Calculated properties

HSE predicts that a Li atom occupying a Mg lattice site in MgCd3O4 (#215) has a (−/+) level relative to the valence band maximum of 0.66 eV and a (−/+) level's depth below the conduction band minimum of 1.16 eV.
r2SCAN with HSE06 band edges gives a N atom occupying an O lattice site in GaVO4 (#12) (site 4i at 0.14 0 1.0) a (2+/3+) level relative to the valence band maximum of 1.37 eV and a (2+/3+) level's depth below the conduction band minimum of 2.34 eV.
r2SCAN+rVV10 with HSE06 band edges predicts that Se vacancy in Mg2CdZnSe4 (I-42m) has a (0/2+) level relative to the valence band maximum of 1.37 eV and a (0/2+) level's depth below the conduction band minimum of 1.34 eV.
HSE predicts that an In-site vacancy in Mg2InPN4 (#31) (remark: further charges may be stable) has a (−/3+) level relative to the valence band maximum of 0.93 eV, a (−/3+) level's depth below the conduction band minimum of 2.28 eV, a (2−/−) level relative to the valence band maximum of 1.54 eV, a (2−/−) level's depth below the conduction band minimum of 1.68 eV, a (3−/2−) level relative to the valence band maximum of 2.17 eV and a (3−/2−) level's depth below the conduction band minimum of 1.04 eV.
HSE predicts that an interstitial H atom in hexagonal delafossite CuScO2 has a (0/+) level relative to the valence band maximum of 1.52 eV, a (0/+) level's depth below the conduction band minimum of 2.15 eV, a (−/0) level relative to the valence band maximum of 2.09 eV and a (−/0) level's depth below the conduction band minimum of 1.57 eV.
r2SCAN+rVV10 with HSE06 band edges predicts that an O atom occupying a Cl lattice site in PrErH2Cl4 (#187) (site 2i at 2/3 1/3 0.14) (remark: 4f levels left out) has a (0/+) level relative to the valence band maximum of 2.78 eV, a (0/+) level's depth below the conduction band minimum of 2.22 eV, a (−/0) level relative to the valence band maximum of 2.85 eV and a (−/0) level's depth below the conduction band minimum of 2.15 eV.
HSE predicts that a N atom occupying an O lattice site in Li4SeO5 (#15) (site 4e at 0 0.37 0.25) has a (−/0) level relative to the valence band maximum of 2.70 eV and a (−/0) level's depth below the conduction band minimum of 2.11 eV.
DD-RSH-CAM gives Al on Mg's site in BaMg2P2 (P-3m1) a (0/+) level relative to the valence band maximum of 1.96 eV and a (0/+) level's depth below the conduction band minimum of 0.03 eV.